DFT results

According to r²SCAN+D4, the (100) facet of orthorhombic Au1 Ca1 In1 in Pnma (3.6 Å thin film) has an E$_{surf}$ of 0.90 J/m2.